We ran r2SCAN on rutile vanadium dioxide (P42/mnm) and found that its formation energy is -2.67 eV per atom. As measured, VO2 (P42/mnm) has a formation enthalpy of -713 kJ/mol (tetragonal). When orthorhombic MgTiPd4 (Cmmm) is calculated with PBEsol, the formation energy is -0.53 eV per atom. When monoclinic RbLi3S2 (C2/m) is calculated with PBEsol, the formation energy is -1.25 eV per atom. We ran rev-vdW-DF2 on V5CrRu4 (P4/mmm) and found that its formation energy is -0.23 eV per atom. We ran MACE-MPA-0 (machine-learned potential) on rhombohedral Sc4PdPt3 (R-3m) and found that its formation energy is -1.16 eV per atom. We ran MACE-MPA-0 (machine-learned potential) on rhombohedral ZrB2C (R-3m) and found that its formation energy is -0.45 eV per atom. When trigonal Hf2TiSe3Te3 (P3m1) is calculated with HSE06 (remark: doubtful: it includes the strain energy of another functional's geometry), the formation energy is -1.21 eV per atom. When In2Te3 (I41md) is calculated with r2SCAN, the formation energy is -0.44 eV per atom. When In2Te3 (F-43m) is measured, the formation enthalpy is -191.6 kJ/mol (298.15 K). When monoclinic K3AsP2 (C2/c) is calculated with WC (remark: doubtful: it includes the strain energy of another functional's geometry), the formation energy is -0.29 eV per atom. We ran SevenNet-0 (machine-learned potential) on trigonal SrIrAlO6 (P-31c) and found that its formation energy is -1.81 eV per atom. We ran PET-MAD-S 1.6+D3(BJ) (machine-learned potential) on LiIn3P2Te2 (P-4m2) and found that its formation energy is -0.56 eV per atom. When rhombohedral CoCrCl6 (R-3) is calculated with r2SCAN, the formation energy is -1.03 eV per atom.